Calculated properties

Formula  Space group  Case  Functional  Remark  Result
H_i in a-In-Mg-O (In:Mg = 5:1)  -  Fermi level at the conduction band minimum, against ½H2  HSE06  a learned potential made the glass; not checked against measurements  standard deviation over samples of the formation energy at the most stable site, charge +1 0.17 eV; SD over samples of E_f at the most stable site (q = -1, hydride only at q = -1) 0.13 eV
SnF4(001)  -  reaction Sn(HCOO)4* → Sn vacancy + Sn(HCOO)4(g) at a top Sn atom (originally bonded to 6 F), 1.65 nm² cell  HSE06-D3(BJ)//r²SCAN+rVV10  not checked against measurements; a state may be metastable  etch product desorption energy 3.59 eV
Ru(0001) with one fcc-bound H atom per top-layer Ru atom  -  surface Ru atom (bonded to 3 H and 9 Ru, and to Ga of the adsorbate; 0.1 Å above the adsorbate-free surface's top heavy atom) beside intact adsorbed GaCl3, coverage 0.99 per nm²  PBEsol ΔSCF on r²SCAN+rVV10 geometries  its lab check passed, but had no case like this  Ru 3d5/2 core-level binding energy relative to EF (calibrated against one experimental peak) 279.74 eV; ΔBE(Ru 3d5/2) vs. the substrate peak -0.25 eV
a free-standing (101) film of 6 cation layers cut from tetragonal (P42/nmc) Hf0.5Zr0.5O2  -  indexed on a 3.6 × 3.6 × 5.2 Å cell, Hf and Zr in alternate planes, bare, doped with 1 Ba for Hf and 1 O vacancy per 45 Å² cell, dopants in the outermost cation layer  one-shot HSE06 on r²SCAN+rVV10 orbitals and geometries  not checked against measurements; the doped film is only metastable; the k-mesh can miss a band edge  vacuum level on the side nearer the dopants minus the valence band edge energy 6.44 eV; IE (face away from the dopants) 7.68 eV; electron affinity of the surface near the dopants 1.01 eV; electron affinity Eea of the film face away from the dopants 2.26 eV; calculated Eg (counting any surface states) 5.4 eV
hafnium zirconate  Pc  C_O–Si_Hf pair, polar orthorhombic phase, Hf and Zr in alternate (001) planes, charge +1, spin 1/2, on the O site with 2 Hf and 1 Zr at a mean 2.11 Å, about C1 symmetry, nucleus: Si with 3 O at 1.65 to 1.70 Å and 1 C at 1.85 Å, part of the defect, 1.85 Å from the atom with the most spin  PBEsol on HSE06 geometries  -  net unpaired spin inside the atomic Voronoi polyhedron 0.031 electrons
4H-SiC  P63mc  Cl on C's site next to N on C's site, 4H polytype, charge -1, spin 1/2, on the hexagonal site of C and the hexagonal site of C, about C1 symmetry, nucleus: Cl with 2 Si at 2.14 to 2.43 Å, part of the defect, 2.43 Å from the atom with the most spin  PBEsol on HSE06 geometries  -  eQV_zz/h for ³⁵Cl -21.5 MHz; net unpaired spin inside the atomic Voronoi polyhedron 0.018 electrons
polar orthorhombic (Pca21) HfO2 with Sc on 9.38% of the cation sites and V on 9.38% of the cation sites  -  stress-free, one quasi-random Hf26Sc3V3O64 cell, single domain, axis 1 the long one and 3 along the polarization as counted from fluorite  PBEsol  not checked against measurements  stiffness matrix element C44 74 GPa; stiffness matrix element C55 30 GPa; stiffness matrix element C66 82 GPa
aluminium arsenide  -  germanium–vacancy pair moving on the aluminum sublattice, path: the lowest for long-range travel, charge -2  DD-r²SCAN  not checked against measurements  lowest eigenvalue of the saddle-point elastic dipole tensor relative to the orientation-averaged ground state (positive for lattice expansion) -3.6 eV; intermediate principal value of the saddle-point elastic dipole tensor relative to the orientation-averaged ground state (positive = expansive) -1.8 eV; max. principal value of the migration dipole tensor, transition state minus orientational average of the ground state (> 0 for expansion) 5.1 eV